At the DD-PBE0 on HSE06 geometries level, a vacancy of Si next to interstitial Li in alpha-quartz SiO2 (space group P3221) (charge -2, spin 1/2, about C1 symmetry, nucleus: Si with 4 O at 1.59 to 1.65 Å, 3.59 Å from the atom with the most spin) (remark: HSE06, which gave the structure, may spread the hole too far) shows a net spin on the atom (in its Voronoi cell) of 0.007 electrons.
At the PBEsol on r2SCAN geometries level, interstitial Mo in organosilicate glass (SiCOH) with a CH3/Si ratio of 2/3 (EF = (E_VBM + E_CBM)/2) (remark: not checked against measurements; the glass is a bond-switching model; a higher charge may be more stable) shows a most stable charge state of 1 e.
According to r2SCAN + Boltzmann transport with a constant mean free path, hexagonal ZrPtAl (space group P6̄2m) (r2SCAN-optimized geometry) (remark: not checked against measurements) has a transverse orbital magnetoresistance Δρ/ρ (averaged over three axes, with field times mean free path at 100 T nm) of 1.1 %, a transverse orbital magnetoresistance Δρ/ρ (averaged over three axes, with field times mean free path at 1000 T nm) of 31 %, a longitudinal orbital magnetoresistance Δρ/ρ (averaged over three axes, with field times mean free path at 100 T nm) of 0.40 % and a longitudinal orbital magnetoresistance Δρ/ρ (averaged over three axes, with field times mean free path at 1000 T nm) of 11 %.
At the r2SCAN+rVV10 level, the reaction O-H* + In(acac)3 → O-In(acac)2* + Hacac (first ligand exchange) on OH-covered a-InGaZnO₄ with 6.9 OH nm⁻² (lateral cell area of 1.16 nm²) (remark: crowded by its periodic images; one patch of a glass that a learned potential made) shows a H-O distance at the transition state (a bond that the reaction forms) of 1.05 Å, a In-O distance at the transition state (a bond that the reaction forms) of 2.10 Å, a O-H distance at the transition state (a bond that the reaction breaks) of 1.49 Å, a In-O distance at the transition state (a bond that the reaction breaks, shorter of two) of 2.67 Å, a In-O distance at the transition state (a bond that the reaction breaks, longer of two) of 3.33 Å and a lower bound on the transition state's imaginary frequency of 43 cm-1.
According to r2SCAN on r2SCAN+rVV10 geometries, a surface Ru atom (bonded to H and 9 Ru, and to C of the adsorbate; 0.1 Å above the adsorbate-free surface's top heavy atom) beside intact adsorbed HfCp2Cl2 on bare Ru(0001) (coverage 0.99 per nm²) (remark: at best metastable, as a reacted form is lower) has a Bader charge of Ru (ground state) of 0.01 e and a Bader charge of Ru (with the core hole, counting its charge) of -0.26 e.
According to r2SCAN-D4//ωB97X-D3(BJ), the bimolecular oxidative-addition reaction between RhCl(PF₃)₂(g) and CH₃OH(g) producing RhH(CH₃O)Cl(PF₃)₂(g) (remark: the same calculation in ωB97M-V missed its lab check on activation energies) has an activation enthalpy at 298 K (from separated reactants, singlet path) of 35.1 kJ/mol.
At the PBEsol + transition-state theory with r2SCAN vibrations level, the Al vacancy on Al-terminated D019 Al3Y(10-11) (lowest-energy termination, no surface reconstruction) (remark: the same calculation in r2SCAN missed its lab check on pure metals' adatoms; this ideal face wouldn't be stable in equilibrium) shows a log10 of the defect's own diffusion coefficient in cm²/s at 300 °C (across [010]) of -16.6, a log10 of the surface mass-transport diffusivity δD in cm³/s at 100 °C (across [010], stoichiometric crystal) of -35.3, a log10 of the surface mass-transport diffusivity δD in cm³/s at 300 °C (across [010], stoichiometric crystal) of -25.9 and a log10 of the surface mass-transport diffusivity δD in cm³/s at 400 °C (across [010], stoichiometric crystal) of -23.3.
According to DFT (LDA), the 4-formula-unit SrTiO₃ perovskite supercell with 1 Ta substituted for Ti and 1 N for O (most stable configuration found, fully relaxed, P4 symmetry, pseudocubic a ≤ b ≤ c) (remark: the same calculation in r2SCAN+rVV10 missed its lab check; the cell is polar, so this may be a frozen ferroelectric's response; omits the quantum motion that keeps real SrTiO3 non-polar) has a soft-mode frequency along a of 70 cm-1, a soft-mode frequency along b of 70 cm-1, a soft-mode frequency along c of 105 cm-1, a soft-mode share of the ionic permittivity along a of 0.25, a soft-mode share of the ionic permittivity along b of 0.25 and a soft-mode share of the ionic permittivity along c of 0.12.
At the HSE06 on r2SCAN geometries level, an O atom (of a hydroxyl; neighbours Ga at 1.89 Å (which has 4 O), In at 2.28 Å (6 O); H at 0.971 Å; 0.97 Å from the defect) at an O vacancy holding two H (charge +2; as one H on metal and a hydroxyl; the missing O was bonded to 1 In and 2 Ga; nearest metals Ga at 1.8 Å, Ga at 1.9 Å, In at 2.4 Å, Ga at 3.4 Å and In at 3.8 Å) in indium gallium oxide (amorphous, 1 In per 1 Ga) (remark: such values missed their lab check; a learned potential made the glass) shows a quadrupole coupling C_Q of ¹⁷O of -7.36 MHz and a field-gradient asymmetry η of 0.77.
According to rev-vdW-DF2, interstitial C at the coincidence interface of Si-terminated CoSi2(111) with two sheets of graphene (area per solute 1.10 nm², commensurate at 3:7 surface cells, twist angle of 10.9°, in-plane strains of 0.1% and 0.1% in the graphene) (remark: the same calculation in r2SCAN missed its lab check; an idealized interface, with no sites tried inside the graphene) has a Rice-Wang change in the work of separation per solute atom (negative if embrittling) (solute on the graphene fracture surface) of 4.53 eV.
At the PBEsol ΔSCF on r2SCAN+rVV10 geometries level, an S atom (bonded to H and C, and to Co of the surface) of intact adsorbed EtSH on Si-terminated bare CoSi₂(111) surface (outermost trilayer Si-Co-Si) (0.91 nm⁻² coverage) (remark: its lab check passed, but had no case like this) shows a core-level S 2p3/2 binding energy (from the Fermi level, calibrated to one measured line) of 163.58 eV.
According to DD-PBE0 on HSE06 geometries, Mo on Hf's site in monoclinic HfO2 (space group P21/c) (charge -2, spin 1, about C1 symmetry, nucleus: Mo with 6 O at 2.06 to 2.36 Å, part of the defect and with the most spin) (remark: not checked against measurements; this charge is never the stable one; the sign means little, as η is near 1) has a quadrupole coupling eQVzz/h of ⁹⁵Mo of 4.20 MHz.
At the rev-vdW-DF2//r2SCAN+rVV10 level, HF/wz-ZnO(101̄0), hydroxylated (terminal OH: 3.0 nm⁻², bridging OH: 3.0 nm⁻², H₂O: 3.0 nm⁻²) (molecularly adsorbed at 0.75 per nm²) (remark: not checked against measurements; at best metastable, as a reacted form is lower in r2SCAN+rVV10) shows an adsorption energy (negative if bound) of -0.79 eV.
According to PBEsol (partly with r2SCAN force constants) + T-matrix and Boltzmann transport, sodium at a substitutional site (Na_{C}) in diamond (C) (charge q = 0, 2S = 3, n_def = 1×10²⁰ cm⁻³) (remark: the same calculation in r2SCAN missed its lab check; leaves out scattering by the defect's spin or reorientation; from a small supercell, whose images affect the defect strongly; rough, as a distortion around the defect is nearly unstable) has a mean phonon-defect scattering rate from the mass change alone (4 THz) of 0.040 ns⁻¹, a mean phonon-defect scattering rate from the mass change alone (6 THz) of 0.23 ns⁻¹, a mean phonon-defect scattering rate from the mass change alone (8 THz) of 0.86 ns⁻¹, a mean phonon-defect scattering rate from the mass change alone (12 THz) of 8.3 ns⁻¹, a mean phonon-defect scattering rate from the mass change alone (16 THz) of 51 ns⁻¹ and a mean phonon-defect scattering rate from the mass change alone (24 THz) of 41 ns⁻¹.
At the DFT-r2SCAN level, an O vacancy holding one H (charge 0; as H on metal; the missing O was bonded to 1 Ga and 3 Zn; nearest metals Zn at 1.8 Å, Ga at 1.9 Å, Zn at 2.2 Å, Zn at 2.7 Å and Zn at 3.5 Å) in amorphous In-Ga-Zn oxide (In:Ga:Zn = 1:3:6) (remark: not checked against measurements; a learned potential made the glass; it may ionize in a larger cell; this form is never the stable one in HSE06) shows a standard deviation of the whole ESR pattern from In, Ga and H hyperfine splittings of 11.8 mT, a standard deviation of the whole ESR pattern from In, Ga and H hyperfine splittings (without the nucleus that adds most) of 3.8 mT and a participation ratio of the spin (as a share of a cell of about 150 atoms) of 0.072.
According to transition-state theory on rev-vdW-DF2//r2SCAN+rVV10, the reaction [C2H6N]* + MoCp2H2 → H* + [C2H6N]MoH(C5H5)2 (MoCp2H2 = bis(cyclopentadienyl)dihydridomolybdenum) at a full inhibitor layer of bis(dimethylamino)dimethylsilane (bound by SiMe2(NMe2)2 → SiC4H12N* + C2H6N*; 1.1 per nm²) on bare TiN(100) (1.78 nm² cell, gas at 10 Pa) (remark: not checked against measurements; from a constrained structure, not a true saddle; its electronic state is in doubt; the true top may be higher; with estimated vibrations) has a log10 of the net rate per site in s⁻¹, ignoring competing reactions (150 °C) of -28.6, a log10 of the net rate per site in s⁻¹, ignoring competing reactions (250 °C) of -23.3 and a log10 of the net rate per site in s⁻¹, ignoring competing reactions (350 °C) of -19.6.
At the RPBE on r2SCAN geometries level, Taᵢ diffusion in hexagonal Ti₅Si₃ (space group P6₃/mcm) (remark: not checked against measurements) shows a migration barrier (along [001]) of 1.17 eV, a upper bound on the migration barrier (in all three dimensions) of 3.08 eV, a solution energy at the highest saddle (against bulk Ta) of 4.04 eV, an energy of the true interstitial above the lowest form, where it takes a host atom's site of 0.45 eV and a migration barrier as a true interstitial, never resting on a host atom's site of 0.73 eV.
According to DFT-r2SCAN, an additional N atom in a-Ta₄N₅ (in one simulation cell, at the highest saddle point of the most favorable long-range diffusion path, 1.87, 1.93 and 2.06 Å from neighboring Ta atoms) (remark: a learned potential made the glass; no mode is imaginary here, as the unstable one also moves the host) has a vibrational frequency of N in the fixed host (lowest of three modes) of 268 cm⁻¹, a vibrational frequency of N in the fixed host (middle of three modes) of 654 cm⁻¹ and a vibrational frequency of N in the fixed host (highest of three modes) of 932 cm⁻¹.
At the HSE06 on r2SCAN+rVV10 geometries level, α-PbO₂-like TiO₂ with 1 Ti → Be and 1 O vacancy per 8-formula-unit cell (most favorable arrangement found, no external stress) (remark: the same calculation in r2SCAN+rVV10 missed its lab check; the α-PbO2-type cell is partly reconstructed; these methods wrongly put other TiO2 phases below rutile; the α-PbO2-type cell's phonons weren't tested) shows an energy relative to the rutile phase of -5.8 meV per formula unit.
At the r2SCAN + Boltzmann transport with electron-phonon scattering level, Au2ScAl (space group Fm-3m) (remark: this method missed its lab check; the phonons aren't converged) shows a phonon-limited resistivity at 295 K of 42.4 μΩ cm and an electron mean free path at 295 K, as ρλ over the phonon-limited resistivity of 2.44 nm.
At the r2SCAN+rVV10 level, bis(tert-butylimido)bis(dimethylamido)molybdenum adsorbed on a full inhibitor layer of aniline (bound by aniline → C6H6N* + ½ H2; 2.6 per nm²), less one molecule per cell, on clean Mo(110) (slab cell with a surface area of 1.54 nm²) shows a shortest distance from the molecule's H to the surface's Mo of 2.41 Å, a height of the precursor's Mo above the undisturbed layer's top heavy atom of 2.9 Å and a net Bader charge of the adsorbed molecule of -0.07 e.
According to DFT-r2SCAN, polar orthorhombic (Pca21) Hf0.5Zr0.5O2 with Ge on 3.12% of the cation sites (stress-free, one quasi-random Zr16Hf15GeO64 cell) (remark: not checked against measurements) has a mean optical permittivity of 4.86.
At the r2SCAN+rVV10 level, a shorted capacitor of polar (Pca21) Hf0.5Zr0.5O2 (001) between W(110) electrodes (8 cation planes thick, ordered alloy, bcc W strained to fit the film, single domain, polarization counted from cubic fluorite, with Si in place of all the outermost cations at its top interface, polarized toward the top interface) (remark: not checked against measurements) shows a shift of the top interface's electron barrier from the stoichiometric interface's of -0.68 eV.
At the PBE0-D3(BJ)//ωB97X-D3(BJ) level, gaseous AlFBr (name: bromofluoroaluminium) (remark: not checked against measurements) shows a vertical ionization energy of 9.04 eV, a vertical electron affinity of 1.75 eV, an adiabatic electron affinity of 2.19 eV and an anion vertical detachment energy of 2.66 eV.
According to optB88-vdW//r2SCAN+rVV10, the reaction O-[C4H12NSi]* + MoCl5 → O-MoCl4* + [C4H12NSi]Cl at a full inhibitor layer of bis(dimethylamino)dimethylsilane (bound by SiMe2(NMe2)2 + H* → SiC4H12N* + C2H7N; 1.9 per nm²) on disordered RuO2 layer on Ru(0001), with 3.8 OH per nm² (a model of ruthenium's native oxide) (1.57 nm² cell) (remark: not checked against measurements; a structure isn't fully relaxed; from a constrained structure, not a true saddle; its electronic state is in doubt; one patch of a glass that a learned potential made; the true top may be higher) has a transition-state energy (relative to the separated reactants) of 1.64 eV.
At the r2SCAN+rVV10 level, antipolar o-ZrO₂ (Pbca) with Ce substituted at 3.12% of the cation sites (stress-free, Zr₃₁CeO₆₄ SQS supercell, one configuration) shows a shortest edge of the pseudocubic cell of 5.047 Å, a middle edge of the pseudocubic cell of 5.096 Å and a longest edge of the pseudocubic cell of 5.269 Å.
At the PBE0-D3(BJ)/SMD//B3LYP-D4 with no outer waters level, the formation of [Cu(HO₂)₂(H₂O)₃] from [Cu(HO₂)(H₂O)₄]⁺ and HO₂⁻ in aqueous solution with loss of H₂O (ligand, in any protonation state: peroxide) (remark: the same calculation in ωB97M-V/SMD missed its lab check; the method's mean absolute error on like measurements is 8.8 log units) shows a log10 of the binding constant at 25 °C of 12.2.
According to r2SCAN on r2SCAN+rVV10 geometries, an In atom (in C2H6In; bonded to 2 C, and to 2 F of the surface) of reacted InMe3 (split into C2H6In (on F) and CH3 (on Al)) on non-crystalline Al₂O₃ carrying 7.2 fluorine atoms per nm² of surface (0.90 nm⁻² coverage) (remark: one small patch, and a learned potential made the glass; the surface is metastable, as it has a lower form; other products may be lower) has a Bader charge of In (ground state) of 1.42 e, a Bader charge of In (with the core hole, counting its charge) of 1.84 e and an adsorbate's gain of Bader electrons with the core hole (which overstates the charge transfer) of 0.12.
According to PBE0-D3(BJ)/SMD//B3LYP-D4, the Si-O bond-breaking reaction in wet etching of borosilicate glass (modeled as a Si(OH)₃-OB(OH)₂ cluster) by aqueous H₃PO₄ (associative attack at 1 molar etchant, with 3 more water molecules included explicitly) (remark: this method missed its lab check) has a Gibbs energy barrier at 25 °C (largest rise from the reactants or any minimum reached first) of 57.7 kJ/mol and a log10 of the Eyring rate per bond in s⁻¹ (25 °C, 1 mol/L of etchant) of 2.7.
According to r2SCAN + Boltzmann transport with a constant mean free path, orthorhombic La₂Ni₂Zn (space group Immm) (r2SCAN-optimized geometry with lattice parameters a < b < c) (remark: this method missed its lab check; a component's sign depends on the scattering that is assumed; the bands' parts of the mean Hall coefficient nearly cancel, so unequal scattering could change even its sign) has an ordinary weak-field Hall coefficient at 295 K (negative if electron-like) (field along a) of -3.22 ×10⁻¹⁰ m³/C, an ordinary weak-field Hall coefficient at 295 K (negative if electron-like) (field along b) of 3.20 ×10⁻¹⁰ m³/C, an ordinary weak-field Hall coefficient at 295 K (negative if electron-like) (field along c) of 1.70 ×10⁻¹⁰ m³/C and an ordinary weak-field Hall coefficient at 295 K (negative if electron-like) (averaged over directions) of 0.562 ×10⁻¹⁰ m³/C.
According to TASK, a Si vacancy with added 3 H near the interface of HfO2/SiO2 on Si0.75Ge0.25(001) strained to Si (d = 3.1 Å into Si₀.₇₅Ge₀.₂₅, measured from interface 1 (SiO₂ on the upper (001) face of Si₀.₇₅Ge₀.₂₅)) (remark: one site in one model; one charge is only metastable; the same calculation in HSE06 missed its lab check) has a transition level above valence band of Si0.75Ge0.25 (+1/0) of -0.07 eV.
At the scalar-relativistic CCSD(T) level, the Na + I system (two neutral atoms in free space) (lowest electronic state found, relative to the separated-atom limit) (remark: not checked against measurements) shows an interaction energy (1.2 Å apart) of 43.54 eV, an interaction energy (1.3 Å apart) of 29.81 eV, an interaction energy (1.4 Å apart) of 20.65 eV, an interaction energy (1.5 Å apart) of 14.21 eV, an interaction energy (1.6 Å apart) of 9.461 eV and an interaction energy (1.8 Å apart) of 3.205 eV.